tetragonal Cu3SiTe4 [I-42m, tetragonal], neutral Si vacancy defect (Vac(Si)), vs. pure elements, 32 atoms/cell; r2SCAN+SOC (remark: doubtful: it includes the strain energy of another functional's geometry); defect formation enthalpy ΔHf 1.75 eV
rhombohedral Mg2HfSnO6 [R3, rhombohedral], neutral antisite Sn on the Hf sublattice (Sn(Hf)), vs. pure elements, 40 atoms/cell; HSE06 (remark: doubtful); defect formation enthalpy ΔHf 5.69 eV
monoclinic La2Zn2In3 [P21/m, monoclinic], Al-for-Zn substitution (Al(Zn)), 1/8 substitution; PBEsol; electronic DOS in a window of about ±0.4 eV centered on the Fermi energy 0.470 states/eV per atom
zirconium monosulfide, (100) surface slab, with a thickness of about 9 Å; AM05; electronic DOS in a window of about ±0.2 eV centered on the Fermi energy 0.619 states/eV per atom